Simulation summary

compound; symmetry; case; theory; remark; result
alpha-Al2O3; R-3c; Si on Al's site next to Zr on Al's site, charge +1, spin 1/2, about C1 symmetry, nucleus: Al with 6 O at 1.84 to 1.98 Å, 3.66 Å from the atom with the most spin; DD-PBE0 on HSE06 geometries; this charge is never the stable one; site spin magnetisation (Voronoi-cell integration) 0.002 electrons
interstitial O in amorphous InGaZnO4 of low density (5.53 g/cm³); -; at a site where it rests at charge 0 as a peroxide ion, with O bonded to Ga at 1.87 Å, Zn at 1.95 Å, and O bonded to Zn at 1.96 Å, Zn at 2.19 Å; HSE06 hybrid DFT; "a learned potential made the glass; not checked against measurements, and a related check on crystals missed; a single hole may be bound too weakly; one site in one model; includes a lasting rearrangement of the glass"; effective correlation energy U -0.09 eV
β-ZrF4(100) plus one ZrF4 formula unit; -; reaction Zr(dmae)2* + 2 F* → ZrF2(dmae)2(g) (dmae = 2-dimethylaminoethoxide) at the added Zr atom (originally bonded to 6 F), A = 1.54 nm² per surface cell; ωB97M-V//r2SCAN+rVV10; not checked against measurements; E_des of the etch product 3.55 eV
monoclinic HfO2; P2_1/c; C_O-Sn_Hf associate, O site surrounded by 3 Hf atoms averaging 2.08 Å away, m_tot(q = +2) = 0 μB, m_tot(q = +1) = 1 μB, q = +1 not in its ground-state configuration; DD-r2SCAN + one-dimensional multiphonon theory with HSE06 coupling; "it has rearranged away from the named sites; one charge is never the lowest (negative U); from an extrapolated curve; near or past the s-wave limit, so it only shows fast capture; such values missed their lab check badly, and real capture can be far faster"; electron capture cross-section σ_n at 300 K via direct multiphonon emission, defect charge q = +2 before capture 8.8e-14 cm²
Si0.5Ge0.5(100)-(2×1), with one H on each dimer atom, then modified (H replaced by F: 4.9 per nm²); -; recoil ejection of SiF2 from the surface, kick along the outward normal to the group SiF2 as a whole, which has 2 Si-Si bonds to the surface and whose Si lies 3.01 Å below the highest atom, 1.22 nm² cell at 0 K, one trajectory after a recoil of 5.502 eV; r2SCAN molecular dynamics; -; "vertical displacement of SiF2 at 488.8 fs 3.50 Å; vertical displacement of SiF2 at 572.8 fs 4.00 Å; vertical displacement of SiF2 at 652.3 fs 4.50 Å"
bare (101) surface of anatase TiO2; -; "O atom (bonded to Ru; one of 2 alike) of intact adsorbed RuO4, adsorbed at a surface density of 0.86 × 10¹⁴ per cm²"; r2SCAN on r2SCAN+rVV10 geometries; -; ground-state Bader charge of O -0.51 e
GaAs; F-43m; ordered alloy with Ge on 1 of 8 Ga sites, neutral Ga7GeAs8 cell of symmetry F-43m; r2SCAN meta-GGA; good to about 1 Å³; (V_alloy − V_host) per Ge atom 6.9 Å3
CH3 adsorbate on the aluminum-terminated (110) face of Al3Ta already covered by 17.2 additional aluminum atoms per square nanometer; -; lateral cell area: 1.4 nm²; rev-vdW-DF2; "this method missed its lab check on clean surfaces; the surface itself rearranges"; "chemisorption or physisorption energy (negative if bound) -1.89 eV; adsorption energy penalty vs. the clean surface (positive = weaker binding) 0.23 eV"
reaction Al(CH3O)* → Al* + CH3O* on Al-terminated D023-ZrAl3(110); -; -; r2SCAN+rVV10//rev-vdW-DF2; "the same calculation in rev-vdW-DF2 missed its lab check; the barrier may be far too high, as the top wasn't joined to the reactant; no saddle, as the path falls straight to the products"; energy barrier of the proposed pathway from the adsorbed reactant 0.41 eV
second transition state in the aqueous oxidation of the Si-H bond of Si(SiH3)(OH)2-H (a cluster model of silicon) by H2SO5; -; "3 further explicit waters, etchant at 1 mol/L, its parts already together, multistep oxidation; at this point: H-O forms, Si-H breaks, O-O breaks and 2 H transfers"; ωB97M-V/SMD//B3LYP-D4; -; "Wiberg bond order (WBO) of the silicon–hydrogen bond to the leaving group 0.59; IAO charge on the central Si atom 1.26 e; IAO partial charge of the leaving hydrogen atom -0.15 e"
amorphous Ga-Zn oxide (Ga:Zn = 1:1); -; "Ga atom (bonded to 5 O; 3.49 Å from the defect) at an O vacancy holding two H (charge +2; as one H on metal and a hydroxyl; the missing O was bonded to 2 Ga and 1 Zn; nearest metals Ga at 1.5 Å, Zn at 2.4 Å, Ga at 2.5 Å, Zn at 3.1 Å and Zn at 3.3 Å)"; LAK on r2SCAN geometries; "such values missed their lab check; a learned potential made the glass"; ⁷¹Ga C_Q 8.1 MHz
reaction SiH2I2* → SiHI2* + H* on Si-terminated PtSi(011) (axes b < a < c) precovered with 3.8 CH2CHCH2 per nm²; -; lateral cell area: 1.58 nm²; RPBE//rev-vdW-DF2; not checked against measurements; reaction energy with each species adsorbed separately -0.75 eV
HfO4Zr; Pc; Mg_Hf-W_Hf associate, polar orthorhombic phase, Hf and Zr in alternate (001) planes, charge -2, spin 1, about C1 symmetry, nucleus: Zr with 7 O at 2.03 to 2.26 Å, 3.4 Å from the atom with the most spin; HSE06 hybrid DFT; "hardly checked against measurements for such a metal; the isotropic part is numerically unsure by about 3 MHz; the isotropic part lacks core polarization"; "A(⁹¹Zr) principal value (smallest in magnitude) -7.11 MHz; ⁹¹Zr hyperfine interaction tensor eigenvalue of second-largest magnitude -7.82 MHz; ⁹¹Zr hyperfine interaction tensor eigenvalue of greatest magnitude -8.40 MHz"
InAlP2 (P-4m2) with Si replacing 3.12% of the P atoms, i.e. 6.8×10²⁰ Si atoms per cm³; -; ordered alloy phase, periodic dopants in the neutral charge state, undoped r2SCAN lattice vectors, spin-orbit effects omitted; HSE06 on r2SCAN geometries; not checked against measurements; "theoretical host E_g without dopants 2.267 eV; theoretical E_LUMO − E_HOMO of the doped cell over the sampled k-points 0.347 eV"
amorphous Ga2O3; -; "O atom (bonded to 3 Ga; 2.78 Å from the defect) at an O vacancy (charge 0; the missing O was bonded to 3 Ga; nearest metals Ga at 1.4 Å, Ga at 1.7 Å, Ga at 2.3 Å, Ga at 3.3 Å and Ga at 3.4 Å)"; LAK on r2SCAN geometries; "such values missed their lab check; a learned potential made the glass; includes a lasting rearrangement of the glass"; electric quadrupole coupling constant C_Q of the O-17 nucleus 4.91 MHz
C; Fd-3m; Be_C-O_C associate, charge +1, spin 1/2, about Cs symmetry, nucleus: C with 4 C at 1.53 to 1.55 Å, 4.02 Å from the atom with the most spin, mean of 2 alike; r2SCAN on HSE06 geometries; -; site spin magnetisation (Voronoi-cell integration) 0.023 electrons